First-principles data

H-covered In0.5Ga0.5P(001)-2×2, reaction Al(CH3)3(g) + H* → Al(CH3)2* + CH4(g) (exchange with a surface group; the molecule's C atom bonds to the surface group's H atom, and the rest of the molecule stays on the surface) at a surface P atom, 1 H atom per dimer, A_cell = 1.28 nm²
functional: transition-state theory on RPBE//r²SCAN+rVV10
remark: not checked against measurements; one random arrangement of the alloy
decadic logarithm of the rate per available site in 1/s, from the gas phase over the barrier, at 1 Torr and 400 °C: -3.7
decadic logarithm of the rate per available site in 1/s, from the gas phase over the barrier, at 1 Torr and 550 °C: -2.9
decadic logarithm of the rate per available site in 1/s, from the gas phase over the barrier, at 1 Torr and 700 °C: -2.3

Ge-I, Ta at an interstitial site
functional: G0W0@r²SCAN + r²SCAN relaxation energies
remark: an unsure finite-size correction; a lower state may be missing; spin-orbit coupling matters here, and is left out; less sure for a partly filled d or f shell; a charge may not be stable; not converged with the cell's size; not checked against measurements
(2+/1+) CTL above the VBM: 0.25 eV